DFT results

| crystal | symmetry | case | theory | remark | result | measured |
|---|---|---|---|---|---|---|
| InGaN2 | P3m1 | - | MACE-MPA-0 (machine-learned potential) | - | mean atomic volume 14 Å³/atom | - |
| CsTlP2S6 | Imm2 | - | PET-OMat-S (machine-learned potential) | doubtful: it relaxed to a cell whose proportions differ from the given one's by over 8%; without LO-TO splitting | ω_max(Γ) 628 cm-1 | - |
| delta′-dititanium nitride | No. 141 | (001) surface, 4.4 Å film | PBEsol | - | surface energy per unit area 2.0 J/m² | - |
| GeSc2SeTe3 | No. 44 | (100) surface, 11.4 Å film | MACE-MPA-0 (machine-learned potential) | - | surface energy per unit area 0.1 J/m² | - |
| galena (lead sulphide) | No. 225 | (001) surface, 11.8 Å film | PBEsol | - | electron affinity (EA) 3.3 eV | PbS (Fm-3m): electron affinity 4.6 eV (300 K) |
| GaN (gallium mononitride) | - | (10-10) surface, 5.5 Å film | PBEsol | - | calculated bandgap energy 1.9 eV | bulk GaN (P63mc): band gap 3.44 eV (direct) |
| RuGa3 | No. 136 | neutral V_Ga center (2-fold site), 32-atom cell, Ru-rich | PET-MAD-S 1.6 (machine-learned potential) | - | E_f 1.3 eV | - |
| K2MgZnF6 | No. 139 | Cs_K center, 1 in 6 | PBE | - | substitution energy 0.6 eV | - |
| HfSSe | No. 156 | nanosheet, 1 layer | HSE06@PBE | - | calculated smallest direct gap 2.594 eV | - |
| CdCoO2 | R-3m | Ga substituting for Cd, 25% Ga | PBEsol | - | DOS within ~0.4 eV of EF 0.680 states/eV per atom; spin polarisation near the Fermi level -94.57 %; net spin magnetic moment per cell 11.17 Bohr magnetons; highest spin magnetic moment among all atomic sites 2.441 Bohr magnetons | - |
| PbCdSSe | R3m | (11-20) surface, 8.3 Å film | HSE06 | - | calculated bandgap energy 2.4 eV | - |
| ordered CdSe0.5Te0.5 | No. 156 | (11-20) surface, 8.9 Å film | PBE | - | electron affinity (EA) 3.7 eV | - |
| In2AlN3 | Cmc21 | (100) surface, 5.1 Å film | HSE06@PBE | - | VBM depth below vacuum 5.6 eV | - |
| TiMo | - | (001)-cut slab, about 10 Å thick ({211} on the underlying cubic axes) | PBEsol | - | vacuum work function 3.5 eV | - |
| CaCN2 (calcium carbodiimide) | No. 166 | (11-20) surface, 5.6 Å film | MACE-MPA-0 (machine-learned potential) | - | surface energy per unit area 0.8 J/m² | - |
| HfWCN | No. 156 | B_C center, 1 in 9 | r2SCAN | - | substitution energy 1.1 eV | - |
| baddeleyite-type hafnium dioxide | - | (010) surface, 5.2 Å film | HSE06 | - | calculated bandgap energy 3.1 eV | bulk HfO2 (monoclinic, P21/c): band gap 5.7 eV |
| Pd3Pt3Ga2 | Fmmm | - | PBE | - | mean atomic volume 15 Å³/atom | - |
| Fe4Co3Ni | No. 123 | Cu_Co center (site 1 of 2), 16.7% Cu | PBE | - | DOS within ~0.4 eV of EF 0.953 states/eV per atom; spin polarisation near the Fermi level -66.82 %; net spin magnetic moment per cell 31.92 Bohr magnetons; highest spin magnetic moment among all atomic sites 2.750 Bohr magnetons | - |
| ordered In0.6Ga0.4Sb | No. 160 | Cd_In center (site 3 of 3), 11.1% Cd | PBEsol | doubtful | DOS within ~0.4 eV of EF 0.134 states/eV per atom | - |
| cubic germanium(II) telluride | - | (100) surface, 6.0 Å film | PBEsol | doubtful: the cells may differ in a second way, such as a distortion that only some of them made, so their differences needn't come from the stated change | VBM depth below vacuum 4.0 eV | - |
| ordered Mg0.5Zn0.5O | No. 123 | under -1.5% of biaxial strain in the (001) plane | PW91 | - | calculated maximum gap around the Fermi energy 1.819 eV; calculated energy of the lowest unoccupied state relative to the highest occupied state 1.819 eV | Mg0.5Zn0.5O (alloy): band gap 4.5 eV (film) |
| Sc2GaAlS6 | Cm | - | GW (G0W0@PBE) | - | calculated bandgap energy 2.4 eV | - |
| Zr3CN | No. 155 | neutral V_C center, 30-atom cell | PBE | - | DOS within ~0.4 eV of EF 0.613 states/eV per atom | - |